Calculated properties

According to HSE, Zr2HgGa (P4/mmm) (using the Zr2HgAl cell parameters) has a density of states within about 0.2 eV of the Fermi energy of 0.486 states/eV per atom and a Fermi velocity averaged over the Fermi surface of 6.271 10⁵ m/s. According to DFT-LDA, C16H11BrO (P2_1/c) (pressure: 3 GPa) has a theoretical band gap of 1.73 eV. According to r2SCAN+D3(BJ), ZrTiSe4 (P2/m) (-2% uniaxial strain along [010]) has a lattice constant a of 6.114 Å, a lattice parameter b of 3.596 Å, a length of lattice vector c of 6.385 Å, a ρ of 5.382 g/cc, an avg. NN distance rNN of 2.583 Å and a smallest first-neighbour distance of selenium of 2.561 Å. At the v2-sregTM level, Ti6InBi (Pm-3) shows a density of states within about 0.2 eV of the Fermi energy of 1.638 states/eV per atom. According to v2-sregTM, TiZrCN (R3m) (uniaxial ε_[1-100] = -2.4%, ε⊥ = 0) has a density of states within about 0.2 eV of the Fermi energy of 0.297 states/eV per atom and a Fermi velocity averaged over the Fermi surface of 6.688 10⁵ m/s. At the HSE06+BSE level, thortveitite-type Mg2As2O7 shows an Eb (lowest direct exciton) of 1.013 eV, a lowest optically allowed excitonic transition energy of 4.381 eV, an onset of the high-absorption region (α ≥ 10/μm) of 4.261 eV, an optical reflectivity at a wavelength of 589 nm of 8.468 % and a refractive index n (λ = 589 nm) of 1.821. According to HSE, TaIn2O4 (Imma) has a theoretical band gap of 0.00 eV. According to CHGNet 0.3.0+D3(BJ) (machine-learned potential), Fe4Si3Ge3 (C222) (-1.5% uniaxial strain along [001]) has an energy difference ΔE with respect to the unstrained lattice of 1.075 meV/atom and a σ (uniaxial, tension positive) of -1.849 GPa. According to HSE, InGa6P4Sb3 (Cm) (ε_[010] = +0.5%, uniaxial) has a theoretical band gap of 0.79 eV. According to rVV10, C20H14S2 (P2_1/c) has an electron band mass of 2.15 m_e. According to DFT-LDA, CSe2 (P4_2/mnm) (pressure: 6 GPa) has an electron band mass of 0.44 m_e. At the GGA-PBEsol level, SrAgTeBr (P4/nmm) (using the SrAgTeCl cell parameters) (remark: doubtful: two programs disagree under PBEsol) shows an electron band mass of 0.24 m_e.